Task: estimate the AM05 result for Al2B6N5P3 [P3m1] (remark: doubtful: it includes the strain energy of another functional's geometry).
Answer: enthalpy of formation -0.64 eV atom⁻¹